We ran r²SCAN on a (101)-oriented surface of β-FeSi2 (NM calculation) and found that its surface formation energy is 1.95 J/m².

We ran HSE06 on chalcopyrite ZnSnAs2 in I-42d and found that its calculated smallest valence-to-conduction band separation at the same k-point is 0.76 eV. In experiments on ZnSnAs2 (I-42d), the band gap is 0.73 eV (chalcopyrite, 300 K).

We ran r²SCAN on cubic Zn16Cu7Zr6 in Fm-3m, No. 225 and found that its total magnetic moment per atom is 0.00 μ_B/atom.

We ran r2SCAN+rVV10 on a (110)-oriented surface of tetragonal NbZrN2 in P4/mmm, No. 123 and found that its surface formation energy is 1.68 J/m².

When tetragonal CaRbAs in P4/nmm, No. 129 is calculated with r²SCAN, the G is 12 GPa and the Young's modulus E is 30 GPa.

We ran r2SCAN+rVV10 on N2S4O2 in P-1 and found that its cell volume per atom is 18.1 Å3/atom.

When trigonal Bi2Cs3I6Cl3 in P-3m1, No. 164 is calculated with G0W0 from r2SCAN, the calculated direct–fundamental quasiparticle gap difference (G₀W₀, electron–hole interaction neglected) is 0.08 eV.

We ran HSE06 with spin-orbit coupling where it matters, at 300 K on triclinic TaIn3O7 in P-1, No. 2 and found that its HSE06 electron DOS mass is 0.31 m_0.

When monoclinic BiLiP4O12 in C2/c, No. 15 is calculated with HSE06, the calculated smallest valence-to-conduction band separation at the same k-point is 6.91 eV, the calculated electronic band gap E_g with SOC included is 5.55 eV, the density is 3.82 g/cm^3 and the energy relative to competing phases is -18 meV per atom.

We ran HSE06 on orthorhombic MnCd2O4 in Pbam, No. 55 and found that its calculated band gap E_g is 2.55 eV.

We ran r²SCAN on tetragonal Eu4CaO5 in I4/m, No. 87 and found that its G is 68 GPa and its Young's modulus E is 168 GPa.

When Ta4N5 in I4/m is calculated with r²SCAN, the density is 13.12 g/cm^3, the energy relative to competing phases is 52 meV per atom, the atomisation energy per atom is 7.47 eV atom⁻¹ and the electronic DOS g(E_F) is 0.16 per eV per atom.

When tetragonal Al3Nb5 in I4/mcm, No. 140 is calculated with r²SCAN, the incompressibility is 164 GPa.

We ran r²SCAN on monoclinic Ti2HfO6 in C2/m, No. 12 and found that its enthalpy of formation is -3.42 eV atom⁻¹.

When cubic InLu in Pm-3m, No. 221 is calculated with r2SCAN+rVV10, the elongation of the equilibrium crystal shape is 1, the equilibrium crystal shape (ECS) flatness is 1, the average surface energy γ_avg of the Wulff particle is 1.145 J/m², the E_form (5 nm NP) is -0.274 eV atom⁻¹ and the sphericity of the Wulff shape is 0.95.

We ran r2SCAN+rVV10 on trigonal MgSr2BaSi2O8 in P-3m1, No. 164 and found that its enthalpy of formation is -3.33 eV atom⁻¹.

We ran a fit to the RPA's screening (on r2SCAN's bands) on tetragonal Cd4HgTe5 in I-4m2, No. 119 and found that its screening parameter is 1.12 Å⁻¹.

When half-Heusler BiMgLi is calculated with r2SCAN+rVV10, the density is 5.19 g/cm^3, the energy relative to competing phases is -78 meV per atom and the atomisation energy per atom is 2.52 eV atom⁻¹.

When rhombohedral Al4C3 is calculated with r²SCAN, the energy of the next band above the CBM at the same k-point, relative to the CBM is 1.57 eV, the closest approach in energy of the top valence band to the next lower band around the VBM is 0.00 eV, the lowest hole effective mass in any crystal direction is 1.37 m_0, the hole effective mass in the heaviest direction is 6.30 m_0, the energy separation between the VBM and the opposite-spin valence band edge is 0.00 eV and the splitting between the top two valence bands at the VBM is 0.00 eV.

When monoclinic Zn2CdO3 in Cc, No. 9 is calculated with r2SCAN+rVV10, the total magnetic moment per atom is 0.00 μ_B/atom.

We ran PBEsol on a dilute Sn solute in Ti2TaC3 in Pnma and found that its solution energy of Sn is 4.58 eV, its solution energy of Sn at the solubility limit is 4.58 eV and its relaxation volume of the Sn solute is 3.9 Å³.

We ran HSE06 on hexagonal GaInO3 in P6_3/mmc, No. 194 and found that its calculated band gap E_g is 3.28 eV. In the lab, GaInO3 (β-Ga2O3 type, C2/m) shows a band gap of 3.3 eV (approximate).

When a (102)-oriented surface of tetragonal AlAgSc2 in P4/mmm, No. 123 is calculated with r2SCAN+rVV10, the surface formation energy is 1.44 J/m².

We ran r2SCAN+rVV10 on monoclinic In31PtTe16Se32 in Cm, No. 8 and found that its incompressibility is 18 GPa.